First-principles data

According to RPBE ΔSCF on r2SCAN+rVV10 geometries, a C atom (in CH3N; bonded to 3 H and N) of the adsorbed product of the step NMe2* → NMe* + CH3* (earlier: NMe2 is adsorbed alone) on bare W(110) (coverage 0.88 per nm²) (remark: its lab check passed, but had no case like this; the product may have lower forms) has a C 1s binding energy (referenced to the Fermi level, calibrated to one measured line) of 285.24 eV.
At the rev-vdW-DF2//r2SCAN+rVV10 level, Co(0001) slab, initially bare, with Cl surface coverage of 4.8 atoms per square nanometre (surface unit cell of 0.63 nm²) (remark: r2SCAN+rVV10 missed its lab check on level shifts) shows a surface work function of 5.24 eV and a Φ(modified) − Φ(unmodified) of 0.00 eV.
At the r2SCAN+rVV10//rev-vdW-DF2 level, CH<sub>3</sub>C(O)<sub>2</sub>CC(O)O(a) → CH<sub>3</sub>C(O)O(a) + CC(O)O(a) on the rhodium (100) surface (remark: the same calculation in rev-vdW-DF2 missed its lab check) shows an energy barrier for the surface reaction from the adsorbed initial state of 0.83 eV.
According to RPBE ΔSCF on r2SCAN+rVV10 geometries, an S atom (bonded to O and 2 Cl) of intact adsorbed SOCl2 on (2×2)-O_hcp/Ru(0001) at θ_O = 0.25 (areal coverage of 0.99 per square nanometer) (remark: at best metastable, as a reacted form is lower) has a S 2p3/2 binding energy (referenced to the Fermi level, calibrated to one measured line) of 165.53 eV.
At the r2SCAN level, an O atom (bonded to 1 In and 3 Zn; 2.73 Å from the defect) at an O vacancy holding one H (charge -1; as H on metal; the missing O was bonded to 1 Ga and 2 Zn; nearest metals Zn at 1.6 Å, Ga at 1.7 Å, Zn at 2.1 Å, Zn at 3.2 Å and Ga at 3.3 Å) in amorphous multicomponent oxide with In, Ga and Zn cations in a mole ratio of 1:1:2 (remark: such values missed their lab check; a learned potential made the glass; it may ionize in a larger cell; metals trap two of the electrons, and in HSE06 such forms are almost never as stable as charge +1) shows a ¹⁷O NMR quadrupolar coupling parameter C_Q of 3.52 MHz and an electric field gradient asymmetry parameter of 0.76.
At the rev-vdW-DF2//r2SCAN+rVV10 level, CH2F2 adsorbed on bare monoclinic HfO2(-111) (coverage 0.76 per nm², intact) (remark: not checked against measurements) shows an E<sub>ads</sub> (negative for stable adsorption) of -0.65 eV.
According to r2SCAN, an O vacancy in the interfacial region of orthorhombic HfO<sub>2</sub>(100) on amorphous Al<sub>2</sub>O<sub>3</sub> (in orthorhombic HfO<sub>2</sub>, 0.1 Å from interface 2, at a mixed 1Al/2Hf coordinated site) (remark: one site in one model; includes a wider rearrangement of the stack; the same calculation in HSE06 missed its lab check) has an effective correlation energy U for defect charge q = -1 of -0.12 eV.
At the r2SCAN+rVV10 level, a ferroelectric o-phase (Pca21) Hf<sub>0.5</sub>Zr<sub>0.5</sub>O<sub>2</sub> (001) layer between two grounded Ta-terminated TaN (111) contacts (8 cation planes thick, ordered alloy, rock-salt TaN strained to fit the film, abrupt single-domain model, polarization counted from cubic fluorite, with 1/2 O added and 1/2 H added for each outermost cation at its top interface, polarized away from the top interface, at the interface that the polarization points away from) (remark: not checked against measurements; an electrode reconstructed) shows an areal density of H(film)–Ta(electrode) contacts of 5.0 per nm², a d<sub>min</sub>(H_film–Ta_electrode) of 1.83 angstrom, an interatomic distance averaged over H(film)···Ta(electrode) contacts of 1.93 angstrom, an areal density of O(film)–Ta(electrode) contacts of 32.8 per nm², a d<sub>min</sub>(O_film–Ta_electrode) of 2.06 angstrom and an interatomic distance averaged over O(film)···Ta(electrode) contacts of 2.19 angstrom.
According to DD-r2SCAN, Bi on Al's site in α-Al2O3 (R-3c) (net spin 0 μB at charge +2 and 1 μB at charge +1) has a charge-state transition level (2+/+) referenced to the VBM of 3.58 eV and a charge-state transition level (2+/+) under the CBM of 6.57 eV.
According to a collision-limit estimate on CCSD(T)//PBE0-D3(BJ), the gas-phase reaction Cr(CO)5(NH3) → Cr(CO)4(NH3) + CO (remark: not checked against measurements; the program warned about an electronic state) has a log₁₀ of the upper-bound high-pressure-limit rate coefficient in s⁻¹ at 200 °C of 2.4, a log₁₀ of the upper-bound high-pressure-limit rate coefficient in s⁻¹ at 300 °C of 5.2 and a log₁₀ of the upper-bound high-pressure-limit rate coefficient in s⁻¹ at 400 °C of 7.2.
According to HSE06, the V<sub>C</sub>-V<sub>C</sub> complex in cubic diamond (C) (spin-polarized, total moment 0 μB at charge state +2 and 1 μB at charge state +1) has a ΔQ (+2/+1) of 0.40 amu^½ Å and a largest single-atom relaxation between charge states +2 and +1 of 0.04 angstrom.
At the r2SCAN+rVV10 level, one CO2 molecule in amorphous GeS2 (at one cell's bottleneck, centred 2.52 Å from the nearest atom of the undisturbed glass, closest contact O to S 2.88 Å, at the transition state) (remark: a learned potential made the glass; the barrier is only a lower bound for its path) shows a net charge of the molecule from Bader analysis of -0.07 e, a longest intramolecular bond length of 1.170 angstrom, a maximum host-atom displacement of 0.61 angstrom and a glass-network distortion energy ΔE<sub>dist</sub> of 0.33 eV.
According to r2SCAN+rVV10//rev-vdW-DF2, CCHCHCHCHC* dissociation to CCHCHCHCC* + H* on N/Ir(111) with 3.9 N atoms/nm² (1.03 nm² surface supercell) (remark: the same calculation in rev-vdW-DF2 missed its lab check on clean surfaces' barriers; the layer rearranges into a higher form than its reference, and a lower one may exist) has an energy barrier for the surface reaction from the adsorbed initial state of 1.84 eV.
At the LAK on r2SCAN geometries level, a Zn atom (bonded to 4 O; 3.68 Å from the defect) at an O vacancy with one H 6.8 Å away (charge +1; as H on metal; the missing O was bonded to 2 In, 1 Ga and 1 Zn; the metals nearest to the vacant site are Zn at 1.9 Å, In at 1.9 Å, Ga at 2.3 Å, In at 2.5 Å and In at 3.4 Å) in amorphous In-Ga-Zn oxide (In:Ga:Zn = 3:2:1) (remark: such values missed their lab check; a learned potential made the glass; includes a lasting rearrangement of the glass) shows a C_Q (e²qQ/h) of ⁶⁷Zn of 20.4 MHz.
According to r2SCAN + one-dimensional multiphonon theory with HSE06 coupling, Hg on In's site in bixbyite In2O3 (Ia-3) (on the In site with 6 O neighbours at a mean 2.19 Å, net spin 0 μB at charge +1 and 1 μB at charge 0) (remark: other routes probably dominate; depends on where the coupling is taken; such values missed their lab check badly, and real capture can be far faster) has an electron-capture cross section of the +1 charge state at room temperature, direct multiphonon process of 3.2e-21 cm².
At the r2SCAN-D4//ωB97X-D3(BJ) level, the gas-phase dissociative electron attachment e⁻ + MnCp(CO)2(NH3) → MnCp(CO)2⁻ + NH3 (remark: not checked against measurements; the double hybrid and the other functionals disagree) shows a thermochemical onset at 0 K of -0.42 eV.
According to r2SCAN ΔSCF, a Ga atom (neighbours O at 1.82, 1.87, 1.94, 1.95 and 2.05 Å; nearest metal Ga at 2.85 Å; 3.02 Å from the defect) at an O vacancy (charge +2; the missing O was bonded to 3 Ga; nearest metals Ga at 2.6 Å, Ga at 2.7 Å, Ga at 2.8 Å, Ga at 3.0 Å and Ga at 3.4 Å) in amorphous Ga-Zn mixed oxide with a molar Ga-to-Zn ratio of 5:1 (remark: not checked against measurements; a learned potential made the glass; without the cell's charged background, about 0.2 eV higher per unit of positive charge) has a Ga 2p core-level binding energy shift relative to the Ga average in the defect-free film of -0.18 eV.
At the r2SCAN + harmonic transition-state theory level, helium diffusing interstitially in Al<sub>3</sub>Ru<sub>2</sub> (No. 139) (maximum over directions in the (001) plane, p(He) = 1 bar, assuming infinite dilution and no compound formation) (remark: not checked against measurements; reaching this path from the most stable site may cost more) shows a log₁₀ of the permeability Φ (atoms m⁻¹ s⁻¹) at 100 °C of -48.6, a log₁₀ of the permeability Φ (atoms m⁻¹ s⁻¹) at 400 °C of -19.8 and a log₁₀ of the permeability Φ (atoms m⁻¹ s⁻¹) at 800 °C of -6.4.
According to r2SCAN, the C<sub>O</sub>-V<sub>O</sub> complex in α-quartz O<sub>2</sub>Si (spin-polarized, total moment 0 μB at charge state +2 and 1 μB at charge state +1) (remark: an unsure charge correction; such values missed their lab check) has an energy released on relaxing charge state +2 from the equilibrium geometry of charge state +1 to its own of 0.91 eV, a Huang–Rhys factor S for relaxation in charge state +2 from the geometry of charge state +1 of 22, an effective harmonic phonon energy of the q = +2 potential energy curve in the +2/+1 configuration coordinate diagram of 29 meV, an energy released on relaxing charge state +1 from the equilibrium geometry of charge state +2 to its own of 1.18 eV, a Huang–Rhys factor S for relaxation in charge state +1 from the geometry of charge state +2 of 27 and an effective harmonic phonon energy of the q = +1 potential energy curve in the +2/+1 configuration coordinate diagram of 35 meV.
At the HSE06 level, Na<sub>Si</sub> in N<sub>2</sub>OSi<sub>2</sub> (No. 36) (remark: this charge state isn't settled) shows an off-center distance of the Na dopant, charge state -1 of 2.27 angstrom.
According to r2SCAN, the Al<sub>Ti</sub>-H<sub>i</sub> complex in antiferrodistortive O<sub>3</sub>SrTi (charge 0, C1 but nearly Cs symmetry, local vibrational mode: the highest of 3, mainly a stretch of O-H) (remark: the perfect host has unstable modes in r2SCAN) has a Δω<sub>harm</sub> (H→D at the defect) of -978.6 cm-1, a H/D wavenumber ratio in the harmonic approximation on deuteration of the defect of 1.374 and a harmonic isotopic shift on replacing ¹⁶O with ¹⁸O at a site 0.97 Å from the defect's H of -11.5 cm-1.
According to DD-RSH-CAM, Pd<sub>i</sub> in CN<sub>4</sub>Si<sub>2</sub> (No. 41) (remark: a lower state may be missing; the carriers may be the host's own; a charge may not be stable; this method missed its lab check) has a lowest value of q among the stable charge states of -4 e.
At the HSE06 level, the Ti<sub>Mg</sub>-H<sub>i</sub> complex in MgO (charge 0, spin 1/2, about Cs symmetry, nucleus: O with 5 Mg at 2.11 to 2.14 Å and 1 Ti at 2.15 Å, 2.15 Å from the atom with the most spin, mean of 2 alike) shows an oxygen-17 hyperfine interaction tensor eigenvalue closest to zero of -1.73 MHz, an intermediate-magnitude principal value of the ¹⁷O hyperfine tensor of 2.72 MHz, an oxygen-17 hyperfine interaction tensor eigenvalue farthest from zero of 3.17 MHz and a core spin-polarisation contribution to A<sub>iso</sub>(¹⁷O) of 0.18 MHz.
At the r2SCAN level, lanthanum-doped Hf<sub>0.25</sub>Zr<sub>0.75</sub>O<sub>2</sub>, antipolar orthorhombic phase (Pbca), 12.5% of cation sites doped, 3.12% of oxygen sites vacant as compensation (fully relaxed Zr<sub>21</sub>Hf<sub>7</sub>La<sub>4</sub>O<sub>62</sub> supercell, one special quasi-random structure) (remark: not checked against measurements; the polar phase is strongly distorted) shows a relative energy with respect to the ferroelectric Pca2_1 phase of 3.7 meV per formula unit.